First-principles data

r2SCAN-L run on β-trisilicon tetranitride, substitutional Nb on the Si site (NbSi), Nb doping level: 4.17% (remark: doubtful: differences from other cells or methods may come from unequal k-meshes, smearings or other settings) finished: largest on-site spin moment = 0.678 μB
HSE06 run on VCrRbCl6, (11-20) film, roughly 9 Å in thickness, outermost Cl sites occupied by Br finished: largest on-site spin moment = 3.326 μB